Calculated properties

When the reaction O-H* + HfCl4 → O-HfCl3* + HCl on hydroxylated hexagonal La2O3(0001), with 10.0 OH per nm² (1.20 nm² cell, gas at 10 Pa) is calculated with transition-state theory on HSE06-D3(BJ)//r2SCAN+rVV10 (remark: r2SCAN+rVV10 missed its lab check on sticking probabilities; a higher saddle may lie on the way; other bonds change too; the saddle may be that of another motion; the slab has a lower form; the surface has many forms, and lower ones may exist; with estimated vibrations), the log10(k_rev/s⁻¹) at 250 °C is 10.7 and the base-10 logarithm of the reactive sticking coefficient, 250 °C is 0.0. When the reaction O-H* + HfCp(NMe2)3 → O-Hf(C5H5)(NMe2)2* + HNMe2 (HfCp(NMe2)3 = (cyclopentadienyl)tris(dimethylamido)hafnium) at a full inhibitor layer of CF3COOH (bound by CF3COOH + OH* → C2O2F3* + H2O; 4.2 per nm²) on amorphous HfO2 with 6.7 OH per nm² (1.19 nm² cell, gas at 10 Pa) is calculated with transition-state theory on HSE06-D3(BJ)//r2SCAN+rVV10 (remark: not checked against measurements; a surface atom is drawn up, over an unknown barrier; an unconfirmed saddle; one patch of a glass that a learned potential made; with estimated vibrations), the log10(k_rev/s⁻¹) at 250 °C is 5.1. We ran transition-state theory on r2SCAN+rVV10 on the reaction [C4H9O3P]H* + Hf(NMe2)4 → [C4H9O3P]Hf(NMe2)3* + HNMe2 (Hf(NMe2)4 = tetrakis(dimethylamido)hafnium) at a full inhibitor layer of butylphosphonic acid (bound by BuPO3H2 → PC4H10O3* + H*; 3.8 per nm²), less one molecule per cell, on bare C54-phase TiSi2(001) (1.57 nm² periodic slab, gas held at 10 Pa) (remark: not checked against measurements; a chelated product may be lower; from a constrained structure, not a true saddle; the slab has a lower form; the true top may be higher; with estimated vibrations) and found that its log10(k_rev/s⁻¹) at 250 °C is -1.6. When the reaction [C2H3O2]* + HfCl4 → Cl* + [C2H3O2]HfCl3* at a full inhibitor layer of acetic acid (bound by AcOH → C2H3O2* + ½ H2; 7.6 per nm²) on bare Ru(0001) (1.57 nm² cell, gas at 10 Pa) is calculated with transition-state theory on rev-vdW-DF2//r2SCAN+rVV10 (remark: not checked against measurements; a chelated product may be lower; a product has no bond to the surface, and might desorb; with estimated vibrations), the log10(k_rev/s⁻¹) at 250 °C is -7.1. When the reaction Ru(tmm)(CO)3 → C7H5O3Ru* + H* (by C-H scission; Ru(tmm)(CO)3 = tricarbonyl(trimethylenemethane)ruthenium) at a full inhibitor layer of bis(dimethylamino)dimethylsilane (bound by SiMe2(NMe2)2 → SiC6H17N2* + ½ H2; 2.0 per nm²) on clean (110) surface of molybdenum (1.54 nm² periodic slab, gas held at 10 Pa) is calculated with transition-state theory on r2SCAN+rVV10 (remark: not checked against measurements; an unconfirmed saddle; the inhibitors move aside, over an unknown barrier; with estimated vibrations), the log10(k_rev/s⁻¹) at 250 °C is 9.5 and the base-10 logarithm of the reactive sticking coefficient, 250 °C is -0.1. When the reaction HfCp(NMe2)3 → C11H22HfN3* + H* (by C-H scission; HfCp(NMe2)3 = (cyclopentadienyl)tris(dimethylamido)hafnium) at a full inhibitor layer of trimethylamine (bound by NMe3 → C3H8N* + ½ H2; 3.4 per nm²) on clean (110) surface of tungsten (1.48 nm² periodic slab, gas held at 10 Pa) is calculated with transition-state theory on optB88-vdW//r2SCAN+rVV10 (remark: not checked against measurements; a product has no bond to the surface, and might desorb; the inhibitors move aside, over an unknown barrier; with estimated vibrations), the log10(k_rev/s⁻¹) at 250 °C is 9.3. When the reaction O-H* + Ru(acac)3 → O-Ru(acac)2* + Hacac (Ru(acac)3 = tris(acetylacetonato)ruthenium) at a full inhibitor layer of bis(dimethylamino)dimethylsilane (bound by SiMe2(NMe2)2 + H* → SiC4H12N* + C2H7N; 2.1 per nm²) on amorphous SiO2 with 4.1×10¹⁴ OH/cm² (1.45 nm² periodic slab, gas held at 10 Pa) is calculated with transition-state theory on optB88-vdW//r2SCAN+rVV10 (remark: not checked against measurements; one patch of a glass that a learned potential made; the slab has a lower form; with estimated vibrations), the log10(k_rev/s⁻¹) at 250 °C is 7.0 and the base-10 logarithm of the reactive sticking coefficient, 250 °C is -27.9. When the reaction Si-H* + MoOCl4 → Si-Cl* + MoHOCl3 on fully H-covered 4H-SiC(0001) with one adatom on each top Si site (0.98 nm² periodic slab, gas held at 10 Pa) is calculated with transition-state theory on HSE06-D3(BJ)//r2SCAN+rVV10 (remark: r2SCAN+rVV10 missed its lab check on sticking probabilities; on the hexagonally stacked one of this polytype's two terraces; with estimated vibrations), the log10(k_rev/s⁻¹) at 250 °C is -9.0 and the base-10 logarithm of the reactive sticking coefficient, 250 °C is -16.0. When the reaction N-H* + MoO2Cl2 → N-MoO2Cl* + HCl on AlN(0001) with 3/4 ML NH2 and 1/4 ML NH3 on the top-layer Al atoms (1.00 nm² periodic slab, gas held at 10 Pa) is calculated with transition-state theory on HSE06-D3(BJ)//r2SCAN+rVV10 (remark: r2SCAN+rVV10 missed its lab check on sticking probabilities; a higher saddle may lie on the way; a lower path may exist; other bonds change too; the adsorbed by-product has given its proton to another atom; the polar slab has an unscreened field; the saddle may be that of another motion), the log10(k_rev/s⁻¹) at 250 °C is 1.5. We ran transition-state theory on optB88-vdW//r2SCAN+rVV10 on the reaction WF6 → WF5* + F* at a full inhibitor layer of aniline (bound by aniline → C6H6N* + ½ H2; 4.5 per nm²) on clean TiN(100) (1.78 nm² periodic slab, gas held at 10 Pa) (remark: not checked against measurements; from a constrained structure, not a true saddle; other bonds change too; the top may be a constrained point on the way into the layer; with estimated vibrations) and found that its log10(k_rev/s⁻¹) at 400 °C is -4.6. We ran transition-state theory on r2SCAN+rVV10 on the reaction [C4H12NSi]H* + Hf(NMe2)4 → [C4H12NSi]Hf(NMe2)3* + HNMe2 (Hf(NMe2)4 = tetrakis(dimethylamido)hafnium) at a full inhibitor layer of bis(dimethylamino)dimethylsilane (bound by SiMe2(NMe2)2 + 2 H* → SiC4H13N* + C2H7N; 2.0 per nm²) on amorphous WO3 with 4.1 × 10¹⁴ OH/cm² (model of W native oxide) (1.46 nm² periodic slab, gas held at 10 Pa) (remark: not checked against measurements; a structure isn't fully relaxed; from a constrained structure, not a true saddle; one patch of a glass that a learned potential made; other bonds change too; the reference layer relaxed to a lower form; with estimated vibrations) and found that its log10(k_rev/s⁻¹) at 250 °C is -4.8 and its base-10 logarithm of the reactive sticking coefficient, 250 °C is -16.8. We ran transition-state theory on r2SCAN+rVV10 on the reaction O-H* + MoF6 → O-MoF5* + HF on Cu2O(100) with 5.6 bridging OH/nm² (model of native copper oxide) (1.43 nm² periodic slab, gas held at 10 Pa) (remark: this method missed its lab check on sticking probabilities; a spin crossing wasn't calculated) and found that its log10(k_rev/s⁻¹) at 250 °C is 2.0 and its base-10 logarithm of the reactive sticking coefficient, 250 °C is 0.0. When the reaction [C5H7O2]* + Mo(PhEt)2 → [C5H7O2]Mo(PhEt)* + PhEt (Mo(PhEt)2 = bis(ethylbenzene)molybdenum) at a full inhibitor layer of acetylacetone (enol) (bound by Hacac + OH* → C5H7O2* + H2O; 3.6 per nm²), less one molecule per cell, on amorphous Al2O3 with 7.2 OH per nm² (1.11 nm² cell, gas at 10 Pa) is calculated with transition-state theory on optB88-vdW//r2SCAN+rVV10 (remark: not checked against measurements; a lower path may exist; from a constrained structure, not a true saddle; one patch of a glass that a learned potential made; the slab has a lower form; with estimated vibrations), the log10(k_rev/s⁻¹) at 250 °C is -3.9 and the base-10 logarithm of the reactive sticking coefficient, 250 °C is -24.7. We ran transition-state theory on rev-vdW-DF2//r2SCAN+rVV10 on the reaction MoCl5 → MoCl4* + Cl* at a full inhibitor layer of acetic acid (bound by AcOH → C2H3O2* + ½ H2; 6.7 per nm²) on clean (111) surface of copper (1.48 nm² periodic slab, gas held at 10 Pa) (remark: not checked against measurements; the inhibitors move aside, over an unknown barrier; with estimated vibrations) and found that its log10(k_rev/s⁻¹) at 400 °C is 4.0. When the reaction O-H* + HfI4 → O-HfI3* + HI on β-phase Si3N4(0001) covered by 6.0 OH and 6.0 NH per nm² (1.50 nm² periodic slab, gas held at 10 Pa) is calculated with transition-state theory on rev-vdW-DF2//r2SCAN+rVV10 (remark: this method missed its lab check on sticking probabilities; a lower path may exist; the slab has a lower form), the log10(k_rev/s⁻¹) at 250 °C is 3.5 and the base-10 logarithm of the reactive sticking coefficient, 250 °C is -6.8. We ran transition-state theory on rev-vdW-DF2//r2SCAN+rVV10 on the reaction O-H* + Ru(EtCp)2 → O-Ru(EtCp)* + EtCpH (Ru(EtCp)2 = bis(ethylcyclopentadienyl)ruthenium) on a-MoO3 with 4.1 OH/nm² (Mo native oxide model) (1.46 nm² periodic slab, gas held at 10 Pa) (remark: this method missed its lab check on sticking probabilities; one patch of a glass that a learned potential made) and found that its log10(k_rev/s⁻¹) at 250 °C is 7.9 and its base-10 logarithm of the reactive sticking coefficient, 250 °C is -6.4.